## YFeC2 (Cc)
r²SCAN results
nearest neighbours (C–C): 1.41 Å
nearest neighbours (Fe–C): 1.92 Å
nearest neighbours (Y–C): 2.59 Å

## C6H6CoNO3P (P-1)
r2SCAN+rVV10 results
nearest neighbours (H–C): 1.08 Å
nearest neighbours (N–C): 1.34 Å
nearest neighbours (C–C): 1.38 Å
nearest neighbours (P–O): 1.53 Å
nearest neighbours (Co–O): 1.93 Å

## NaLi<sub>3</sub>U<sub>2</sub>Se<sub>6</sub> (C2/m)
r²SCAN results
nearest neighbours (U–Se): 2.69 Å
nearest neighbours (Li–Se): 2.72 Å
nearest neighbours (Na–Se): 2.95 Å

## NaTl<sub>2</sub>AgI<sub>4</sub> (P2/m)
r2SCAN+rVV10 results
nearest neighbours (Ag–I): 3.09 Å
nearest neighbours (Na–I): 3.16 Å
nearest neighbours (Tl–I): 3.43 Å

## Y<sub>2</sub>InGe<sub>2</sub> (Cmmm)
r²SCAN results
nearest neighbours (Ge–Ge): 2.53 Å
nearest neighbours (In–Ge): 2.86 Å
nearest neighbours (Y–Ge): 2.95 Å

## CuScOS (P222<sub>1</sub>)
r²SCAN results
nearest neighbours (Sc–O): 2.10 Å
nearest neighbours (Cu–S): 2.12 Å

## RhPd<sub>2</sub>AuIn<sub>4</sub> (R-3m)
r²SCAN results
nearest neighbours (Pd–In): 2.77 Å
nearest neighbours (Rh–In): 2.79 Å
nearest neighbours (Au–In): 2.87 Å

## C<sub>6</sub>H<sub>14</sub>Cl<sub>3</sub>N<sub>2</sub>NaO<sub>8</sub> (P-1)
r2SCAN+rVV10 results
nearest neighbours (Na–O): 2.32 Å

## Pt<sub>2</sub>GaGe (P2<sub>1</sub>/m)
r²SCAN results
nearest neighbours (Pt–Ge): 2.48 Å
nearest neighbours (Pt–Ga): 2.52 Å

## CsCN7 (P212121)
r²SCAN results
nearest neighbours (N–N): 1.13 Å
nearest neighbours (C–N): 1.33 Å
nearest neighbours (Cs–N): 3.19 Å

## Sc<sub>5</sub>TiRu<sub>6</sub> (Cmmm)
r²SCAN results
nearest neighbours (Ti–Ru): 2.68 Å
nearest neighbours (Sc–Ru): 2.71 Å

## Na<sub>2</sub>ZnSiS<sub>4</sub> (I-4)
r²SCAN results
nearest neighbours (Si–S): 2.13 Å
nearest neighbours (Zn–S): 2.33 Å
nearest neighbours (Na–S): 2.72 Å

## MnSe<sub>2</sub> (R-3m)
r2SCAN+rVV10 results
nearest neighbours (Mn–Se): 2.48 Å

## C<sub>16</sub>H<sub>11</sub>NO<sub>3</sub> (P-1)
r2SCAN+rVV10 results
nearest neighbours (H–O): 1.00 Å
nearest neighbours (H–N): 1.02 Å
nearest neighbours (C–H): 1.08 Å
nearest neighbours (C–O): 1.23 Å
nearest neighbours (C–N): 1.34 Å
nearest neighbours (C–C): 1.38 Å

## MoRh5Pt6 (Immm)
r²SCAN results
nearest neighbours (Rh–Pt): 2.68 Å
nearest neighbours (Mo–Rh): 2.69 Å
nearest neighbours (Rh–Rh): 2.69 Å
nearest neighbours (Pt–Pt): 2.73 Å

## FeAl2TeO8 (Cmmm)
r2SCAN+U results
nearest neighbours (Fe–O): 1.85 Å
nearest neighbours (Al–O): 1.86 Å
nearest neighbours (Te–O): 1.91 Å